First-principles data

amorphous InGaZnO4 generated with a cooling rate of 3 K/ps, mean spectrum of 8 random O atoms, pristine, quenched model 4, 1 eV broadening, energies calibrated against the measured ZnO peak / r2SCAN with half a core hole (remark: not checked against measurements; a learned potential made the glass) / peak cross-section of the O K-edge absorption (the only peak): 0.95 Mb